Simulation summary

Within r2SCAN, CuInTe2 (space group #31) (-1.5% biaxial strain parallel to (001)) is found to have a largest Cu–ligand distance in the first coordination shell of 2.620 Å and a strain component in the direction normal to (001) of 1.796 %. Within PBEsol, Cu2HgSSe3Sn (space group #8) (-1% axial strain in the [001] direction) is found to have a V/N of 23 Å³ per atom. Al2GaP3 (space group #9) (-1% axial strain in the [100] direction) was studied in HSE06, where its lattice parameter along the a axis equals 6.630 Å, its length of lattice vector b equals 11.64 Å, its c equals 6.691 Å, its ρ equals 2.949 g/cc, its average distance from each atom to its closest neighbor equals 2.358 Å and its shortest Al nearest-neighbour distance equals 2.357 Å. Within PBEsol, Co5Mn4 (space group #139) is found to have a net magnetic moment μ of 1.9 μB per atom. TiTaFePt (space group F-43m) was studied in BLYP, where its DOS near E_F (about ±0.2 eV) equals 1.240 states/eV per atom, its mean magnitude of the group velocity on the Fermi surface equals 2.944 10⁵ m/s, its spin polarisation near the Fermi level equals -2.79 % and its largest local magnetic moment (spin contribution) equals 1.673 Bohr magnetons. ordered Ir2Te1.25S1.75 (space group #1) (+1.2% biaxial strain parallel to (001)) was studied in r2SCAN, where its lattice parameter along the a axis equals 6.484 Å, its length of lattice vector b equals 6.654 Å, its c equals 8.887 Å, its ρ equals 10.40 g/cc, its average distance from each atom to its closest neighbor equals 2.450 Å and its shortest Te nearest-neighbour distance equals 2.521 Å. Within r2SCAN, CuTi7 (space group #139) is found to have a V/N of 16 Å³ per atom. BiNbO4 (space group P2/c) was studied in HSE06+BSE, where its n_BSE(589 nm) equals 2.753. Within GW (G₀W₀@HSE06), AlCsS2 (space group #15) (ε = -2.25% along [010], all other strain components zero) is found to have a calculated lowest direct band-gap energy E_dir of 5.743 eV. MAX-phase CGaNb2 (+0.5% axial strain in the [0001] direction) was studied in BEEF-vdW, where its V/N equals 15 Å³ per atom. Experiment gives PuS (Fm-3m) a formation enthalpy of -105 kcal/mol (298 K). Within SOGGA, PuS (space group #194) (wurtzite-type initial configuration) is found to have a formation energy per atom of -1.5 eV per atom. Ba2NiCuAs2 (space group P-6m2) was studied in PBEsol, where its ρ equals 6.412 g/cc, its average distance from each atom to its closest neighbor equals 2.716 Å, its lattice parameter along the a axis equals 4.171 Å, its c equals 9.396 Å and its mean bond length between the Ba site and its 12 nearest neighbours equals 3.364 Å. Within MACE-MPA-0 (machine-learned potential), AlAuZr2 (space group #139) (remark: without LO-TO splitting) is found to have a top zone-centre optical mode of 249 cm^-1. AgCNSe (space group #58) (-1.2% biaxial strain parallel to (010)) was studied in r2SCAN, where its electron effective mass equals 0.56 mₑ. Within r2SCAN, AgMn2SbTe4 (space group #121) (remark: not the ground state) is found to have a largest local magnetic moment (spin contribution) of 4.532 Bohr magnetons. In3Pd2PtTi3 (space group #189) (+2.4% axial strain in the [0001] direction) was studied in PBEsol, where its net magnetic moment μ equals 0.1 μB per atom.